DFT results

| formula | symmetry | method | formation enthalpy [eV/atom] |
|---|---|---|---|
| SnTiScN | P63mc, #186 | DFT (r2SCAN) | -1.3 |
| CrMn3Li2O8 | C2/m, #12 | r2SCAN+U | -2.2 |